Task: estimate the r²SCAN with half a core hole result for an O atom (neighbours Ga at 1.83 Å (which has 4 O), Zn at 1.95 Å (4 O), In at 2.06 Å (5 O); 2.53 Å from the defect) at an O vacancy (charge 0; the missing O was bonded to 1 In and 2 Zn; nearest metals Zn at 1.9 Å, In at 1.9 Å, Zn at 2.3 Å, Ga at 2.8 Å and Ga at 3.0 Å) in amorphous InGaZnO4 (1 eV broadening, energy scale calibrated to ZnO's measured peak) (remark: such values missed their lab check; a learned potential made the glass).
Answer: onset energy of the oxygen K-edge NEXAFS spectrum at the 0.25 Mb level 531.37 eV, O K-edge absorption centroid position in the 528–548 eV window 538.59 eV, O K-edge XANES peak energy (peak 1 of 3) 533.4 eV, O K-edge absorption peak energy (2nd of 3 peaks) 538.7 eV and oxygen K-edge NEXAFS peak position (3rd peak out of 3) 543.7 eV